r2SCAN+D3(BJ) run on S₃TeVZr (P3m1, no. 156) finished: bulk modulus = 33 GPa
DFT-HSE06 run on Ge5Si3 (R3m), +2.4% uniaxial strain along [11-20] finished: mean atomic volume = 22.1 A^3/atom
HSE06+D3(BJ) run on SbN2F5 (Immm) finished: computed band gap Eg = 6.67 eV
MACE-MPA-0+D3(BJ) (machine-learned potential) run on K2TlBiI4Br2 (P1) finished: G_VRH = 3.75 GPa, VRH Young's modulus = 10.36 GPa, Poisson's ratio (Hill) = 0.382, longitudinal sound velocity vl (polycrystalline) = 2.108 km/s, vt (polycrystal) = 0.921 km/s, Debye characteristic temperature from elastic data = 88.01 K
DFT-HSE06 run on Ge₂N₂S (I4/mmm, no. 139) (remark: without LO-TO splitting) finished: maximum zone-center phonon frequency (no LO-TO splitting) = 703 cm⁻¹
PET-OMat-S (machine-learned potential) run on Ba2Ga3Si (P6/mmm), -3% biaxial strain in the (11-20) plane, other dimensions held finished: lowest zone-center optical phonon frequency (negative if imaginary) = 63.44 cm⁻¹
MS-B86bl run on InO₃Sb (R3m, no. 160) finished: formation energy from the elements = -1.26 eV per atom
DFT-PBEsol run on Ag₂CuSiTe₄ (I4̄2m, no. 121), uniaxially strained by +2% along [001] finished: lowest zone-center optical phonon frequency (negative if imaginary) = 47.15 cm⁻¹
PET-MAD-S 1.6 (machine-learned potential) run on Sn2SiGe3 (Cm) (remark: without LO-TO splitting) finished: maximum zone-center phonon frequency (no LO-TO splitting) = 369 cm⁻¹
OFR2 run on MoCu2Al (P2/m), on the lattice of TiCu2Al finished: average DOS within approximately ±0.2 eV of the Fermi level = 0.533 states/eV per atom
DFT-PBEsol run on GaIn₃Mg₂O₈ (R3̄m, no. 166), (112̄0) in-plane biaxial strain of -1.2% finished: strain energy = 2.812 meV/atom, average in-plane stress (σxx + σyy)/2 (tensile > 0) = -3.078 GPa
DFT-HSE06 run on CsHNi (Cmcm, no. 63) (remark: without LO-TO splitting) finished: maximum zone-center phonon frequency (no LO-TO splitting) = 1539 cm⁻¹
DFT-r2SCAN run on WCu5 (R32), on the lattice of WPt5 finished: magnetization M = 0.25 μ_B/atom
DFT-HSE06 run on BeGe₂MgP₄ (I4̄, no. 82), (001) in-plane biaxial strain of -3.6% finished: computed lowest direct bandgap = 2.070 eV, strain energy = 22.24 meV/atom, average in-plane stress (σxx + σyy)/2 (tensile > 0) = -5.279 GPa
r2SCAN+D3(BJ) run on Se₆Sn₂V (R3̄, no. 148) (remark: not the ground state; doubtful) finished: average DOS within approximately ±0.2 eV of the Fermi level = 0.434 states/eV per atom, G_VRH = 18.88 GPa, VRH Young's modulus = 48.33 GPa, second-order elastic constant C11 = 109.9 GPa, second-order elastic constant C12 = 33.05 GPa, second-order elastic constant C13 = 22.45 GPa
DFT-PBEsol run on Br₂ClInMg (P4/mmm, no. 123), [110] axis strained by +3%, remaining dimensions unchanged (remark: without LO-TO splitting) finished: maximum zone-center phonon frequency (no LO-TO splitting) = 339 cm⁻¹
vdW-DF-C09 run on AlGaS2F2 (Pm) finished: maximum phonon frequency at Γ (simulation cell) = 776.4 cm⁻¹
N12 run on PtIn2 (Fm-3m), +3% shear strain between [110] and [001] finished: computed band gap Eg = 0.00 eV
HLE17 run on Cd₂HgMgS₄ (I4̄2m, no. 121) finished: computed lowest direct bandgap = 2.136 eV
PET-OMat-S (machine-learned potential) run on Hg₅Se₇Zn₂ (I4̄m2, no. 119) finished: formation energy from the elements = -0.33 eV per atom
PET-OMat-S (machine-learned potential) run on CuNbTi (P4/nmm, no. 129) finished: second-order elastic constant C44 = 29.11 GPa, Poisson's ratio (Hill) = 0.380, longitudinal sound velocity vl (polycrystalline) = 5.035 km/s, vt (polycrystal) = 2.213 km/s, Debye characteristic temperature from elastic data = 296.9 K
PET-MAD-S 1.6+D3(BJ) (machine-learned potential) run on Cl₂Cs₂H₄K₃Na (C2, no. 5) finished: formation energy from the elements = -0.93 eV per atom
DFT-r2SCAN run on HfPdSb₃Ta (I2₁2₁2₁, no. 24) finished: mean atomic volume = 21.2 A^3/atom
HISS run on AlGa₃O₁₀Si₂ (Pnn2, no. 34) (remark: doubtful: it includes the strain energy of another functional's geometry) finished: E_mix (ref. Al₂SiO₅ and Ga₂SiO₅, both Pnnm) = 3.000 meV/atom